Computed values

DFT-r2SCAN predicts that TiWC2 [R-3m] has a B$_0$ of 324 GPa. DFT-r2SCAN predicts that Ti2InN [P63/mmc] has a B$_0$ of 151 GPa. r2SCAN+rVV10 gives CsBr$_2$Cl$_5$ [P$\bar{1}$] a B$_0$ of 12 GPa. DFT-r2SCAN predicts that HfTaC$_2$ [P4/mmm] has a B$_0$ of 293 GPa. DFT-r2SCAN predicts that W$_2$CuGaAl$_4$ [Pmm2] has a B$_0$ of 168 GPa. DFT-r2SCAN gives FeW2O6 [Immm] a B$_0$ of 204 GPa. DFT (LDA) gives YGe$_3$ [Cmcm] a B$_0$ of 89 GPa. DFT-r2SCAN gives Hg$_2$SnP$_2$Se [I$\bar{4}$m2] a B$_0$ of 60 GPa.